Calculated properties

At the MACE-MPA-0+D3(BJ) (machine-learned potential) level, ilmenite-type MnNiO<sub>3</sub> (under biaxial strain of -2.4% in the (11-20) plane, other dimensions fixed) shows a strain energy of 17.93 meV per atom and a direction-averaged in-plane stress σ<sub>ip</sub> (positive for tension) of -12.87 GPa.
At the GGA-PBEsol level, LaTa<sub>3</sub>O<sub>9</sub> (No. 12) (under uniaxial strain of +1% in the [010] direction) shows a strain energy of 0.869 meV per atom and a longitudinal stress in uniaxial tension (+) or compression (−) of 2.134 GPa.